Q: What does RPBE ΔSCF on r2SCAN+rVV10 geometries give for a surface Mo atom (bonded to 2 O and 10 Mo, and to O and C of the adsorbate; 1.1 Å below the adsorbate-free surface's top heavy atom) beside reacted tricarbonyl(1,3-cyclohexadiene)ruthenium (split into C8H8O2Ru (on Mo and O) and CO (on Mo)) on Mo(110) surface with a 1/2 ML (2×1) oxygen overlayer in threefold sites (θ = 0.89 nm⁻²) (remark: its lab check passed, but had no case like this; other products may be lower)?
A: The BE(Mo 3d5/2) relative to the Fermi edge with single-line experimental calibration is 228.33 eV and the Mo 3d5/2 binding energy shift relative to the substrate peak is 0.44 eV.